Task: estimate the r²SCAN-D4/SMD//B3LYP-D4 with 12 explicit outer waters result for H⁺ release from aqueous [Cu(CH2N5)(H2O)5]⁺ with elimination of H2O to form dissolved [Cu(CH2N5)(OH)(H2O)3] (ligand, in any protonation state: 5-aminotetrazolate) (remark: the same calculation in ωB97M-V/SMD missed its lab check; the method's mean absolute error on like measurements is 2.6 log units; a structure keeps a stray imaginary mode).
Answer: pKa (25 °C) 5.0

Q: What does a collision-limit estimate on r²SCAN-D4//PBE0-D3(BJ) give for the gas-phase reaction ScCl → Sc + Cl (remark: not checked against measurements; a ground state's spin is unsure)?
A: The log10 of the upper-bound first-order rate constant (s⁻¹) in the high-pressure limit at 200 °C is -37.6, the log10 of the upper-bound first-order rate constant (s⁻¹) in the high-pressure limit at 300 °C is -28.4 and the log10 of the upper-bound first-order rate constant (s⁻¹) in the high-pressure limit at 400 °C is -21.9.

Task: estimate the PBEsol on HSE06 geometries result for the point defect As_{Zr} in monoclinic zirconium(IV) oxide (P21/c) (charge -2, spin 1/2, about C1 symmetry, nucleus: O with 3 Zr at 2.06 to 2.16 Å, 2.97 Å from the atom with the most spin) (remark: this charge is never the stable one).
Answer: a_iso(¹⁷O) -11.2 MHz, ¹⁷O anisotropic hfi parameter (A∥ − a)/2 -1.52 MHz, ¹⁷O quadrupole coupling constant 0.66 MHz and Voronoi atomic spin population ρ 0.019 electrons

Q: What does binary-encounter-Bethe (BEB) theory on Hartree-Fock orbitals with an ωB97M-V threshold give for gaseous MoCl3(NH2) (name: amidotrichloromolybdenum) (remark: not checked against measurements; Hartree-Fock's electronic state may differ from DFT's)?
A: The electron-impact total ionization cross section (TICS) at 10 eV is 0.122 Å², the electron-impact total ionization cross section (TICS) at 12 eV is 0.306 Å², the electron-impact total ionization cross section (TICS) at 15 eV is 1.73 Å², the electron-impact total ionization cross section (TICS) at 20 eV is 5.46 Å², the electron-impact total ionization cross section (TICS) at 30 eV is 10.5 Å² and the electron-impact total ionization cross section (TICS) at 50 eV is 14.6 Å².

Task: estimate the LAK on r²SCAN geometries result for a Zn atom (neighbours O at 1.89, 1.90, 2.06, 2.22 and 2.39 Å; nearest metal Ga at 2.75 Å; 2.97 Å from the defect) at interstitial H (charge 0; as H on metal; nearest metals Zn at 1.7 Å, Zn at 1.9 Å, Zn at 2.9 Å, Zn at 3.0 Å and Ga at 3.1 Å) in amorphous ternary oxide containing gallium and zinc in a mole ratio of 1 to 2 (remark: a learned potential made the glass; the isotropic part lacks core polarization; this form is never the stable one in HSE06).
Answer: ⁶⁷Zn Fermi contact coupling constant -10.9 MHz, principal value of A(⁶⁷Zn) with the smallest magnitude -9.8 MHz, ⁶⁷Zn HFC tensor principal value of intermediate magnitude -10.5 MHz and largest-magnitude principal value of the ⁶⁷Zn hyperfine tensor -12.6 MHz

Task: estimate the r²SCAN molecular dynamics result for the recoil ejection of O from the surface of (110)-oriented tungsten with 4.7 × 10¹⁴ oxygen atoms/cm² added to its bare surface (kick along the outward normal to the O atom, which has 3 O-W bonds to the surface and lies 0.01 Å below the highest atom, 0.85 nm² cell at 0 K) (remark: this method missed its lab check on differences between elements' cohesive energies).
Answer: minimum recoil kinetic energy needed to escape the surface 7.57 eV and threshold recoil energy as a multiple of the removal energy without relaxation 1.02

Q: What does PBE0-D3(BJ) give for the gas-phase reaction Mg(iPr-amd)2 → Mg(iPr-amd) + iPr-amd (iPr-amd: N,N'-diisopropylacetamidinato)?
A: The reactant Mg-N distance to the leaving group is 2.048 Å, the total Wiberg-Mayer bond order to the leaving ligand is 0.38, the QTAIM charge of the leaving ligand in the reactant is -0.86 e and the vertical bond dissociation energy, electronic energy only is 461 kJ mol⁻¹.

Q: What does LAK on r²SCAN geometries give for an O atom (bonded to 2 In, 1 Ga and 1 Zn; 2.50 Å from the defect) at an O vacancy holding one H (charge -1; as H on metal; the missing O was bonded to 2 In and 2 Zn; nearest metals Zn at 2.0 Å, In at 2.3 Å, In at 2.4 Å, Ga at 2.5 Å and Zn at 2.6 Å) in amorphous In-Ga-Zn-O (In:Ga:Zn = 3:1:1) (remark: such values missed their lab check; a learned potential made the glass; it may ionize in a larger cell; metals trap two of the electrons, and in HSE06 such forms are almost never as stable as charge +1; the sign means little, as η is near 1)?
A: The ¹⁷O quadrupole coupling C_Q (eQV_zz/h) is -3.54 MHz.

Task: estimate the HSE06 result for N-substituted O site in an a-SiO2 stack with W(110) electrodes on both sides and 1.8 more O per square nanometre (1.3 Å from the electrode's outer plane at interface 1, at a site bonded to 1 Si + 2 W, 8.8×10¹³ per cm²) (remark: one site in one model; only its sign was checked against measurements).
Answer: shift in electron barrier height (positive if the EWF increases) 0.00 eV

Q: What does harmonic transition-state theory on optB88-vdW//rev-vdW-DF2 give for the reaction NH3* + I* → NH2* + HI* on Si-terminated tetragonal MoSi2(112) (remark: the same calculation in rev-vdW-DF2 missed its lab check on barriers; a lower minimum lies just before the saddle)?
A: The log10 k_fwd (s⁻¹ per site, unit coverages) at 200 °C is 2.6, the log10 k_fwd (s⁻¹ per site, unit coverages) at 300 °C is 4.6 and the log10 k_fwd (s⁻¹ per site, unit coverages) at 400 °C is 5.9.

Task: estimate the optB88-vdW//rev-vdW-DF2 result for cyclo-CH(SiCl2)CHCHCHCH_ads at the Ni/Si-terminated NiSi(111) surface (remark: the same calculation in rev-vdW-DF2 missed its lab check).
Answer: formation energy referenced to gas-phase HCl, SiH4, CH4 and H2 1.98 eV

Q: What does ωB97X-D3(BJ) give for gaseous iBu⁻ (singlet, anion of: isobutyl radical)?
A: The ZPE is 3.145 eV.